Calculated properties

* monoclinic HfO2, Tc replacing Hf, net charge +1, spin quantum number 1, approx. C1 local symmetry: DD-PBE0 on HSE06 geometries net spin magnetization summed over all Hf sites 0.02 electrons, net spin magnetization summed over all O sites 0.38 electrons, net spin magnetization summed over all Tc sites 1.60 electrons
* HfZrO4 in Pc, Sc_Hf-V_O associate, polar orthorhombic, layer-by-layer Hf/Zr ordering on (001), defect charge +2, total spin 1/2, O site (nearest neighbors: 2 Hf + 1 Zr, avg. 2.11 Å), defect point group ≈ C1: r2SCAN on HSE06 geometries net spin magnetization summed over all Hf sites -0.01 electrons, net spin magnetization summed over all O sites 1.04 electrons, net spin magnetization summed over all Sc sites -0.01 electrons, net spin magnetization summed over all Zr sites -0.03 electrons